According to DFT-r2SCAN, Sb in solid solution in Ag (space group Fm-3m, cubic) (remark: this method missed its lab check on differences between solutes) has an equilibrium E_a for diffusion via vacancies, from the ground-state site of 1.28 eV. According to PBEsol on r2SCAN geometries, Pd in solid solution in Hf (space group P63/mmc, hexagonal) (remark: the same calculation in r2SCAN missed its lab check on differences between solutes) has an equilibrium E_a for diffusion via vacancies, from the ground-state site of 3.06 eV. At the DFT-r2SCAN level, Li in solid solution in W (space group Pm-3n, cubic) (remark: this method missed its lab check on differences between solutes) shows an equilibrium E_a for diffusion via vacancies, from the ground-state site of 6.22 eV.